Crystal & Symmetry & Case & Functional & Remark & Result \\
\hline
vanadium disilicide & P6$_{2}$22 & silicon vacancy (Vac$_\text{Si}$) & DFT-r2SCAN & this method missed its lab check on diffusion in compounds & effective formation energy at 300 °C and exact stoichiometry 2.16 eV \\
the gas-phase protolysis TaF5 + (CH3)2NNH2 → Ta(CH3N(CH3)NH)F4 + HF & - & - & r²SCAN-D4//ωB97X-D3(BJ) & the same calculation in ωB97M-V missed its lab check on transition metals' reaction enthalpies & molar reaction enthalpy Δ$_{r}$H at T = 298 K 25.4 kJ mol⁻¹ \\
gaseous SnH2(NMe3) & - & name: dihydrido(trimethylamine)tin & binary-encounter-Bethe (BEB) theory on Hartree-Fock orbitals with an ωB97M-V threshold & not checked against measurements & k$_{ion}$ (Maxwellian electrons, k$_{BT}$ = 2 eV) 1.3e-15 m³/s; k$_{ion}$ (Maxwellian electrons, k$_{BT}$ = 3 eV) 6.8e-15 m³/s; k$_{ion}$ (Maxwellian electrons, k$_{BT}$ = 5 eV) 3.2e-14 m³/s; k$_{ion}$ (Maxwellian electrons, k$_{BT}$ = 10 eV) 1.3e-13 m³/s \\
a-WO$_{3}$ with 4.1 OH/nm² (W native oxide model) & - & reaction O-H* + Hf(NMe2)4 → O-Hf(NMe2)3* + HNMe2 (Hf(NMe2)4 = tetrakis(dimethylamido)hafnium) at a full inhibitor layer of acetic acid (bound by AcOH + OH* → C2H3O2* + H2O; 3.4 per nm²), less one molecule per cell,, 1.46 nm² cell, gas at 10 Pa & transition-state theory on r²SCAN+rVV10 & not checked against measurements; from a constrained structure, not a true saddle; its electronic state is in doubt; may be too low, as electrons probably enter the slab's coarsely sampled conduction band; one patch of a glass that a learned potential made; the constraint may raise the top; with estimated vibrations & common logarithm of the net per-site reaction rate in s⁻¹ at 150 °C, competition from other reactions ignored 4.1; common logarithm of the net per-site reaction rate in s⁻¹ at 250 °C, competition from other reactions ignored 3.1; common logarithm of the net per-site reaction rate in s⁻¹ at 350 °C, competition from other reactions ignored 1.8 \\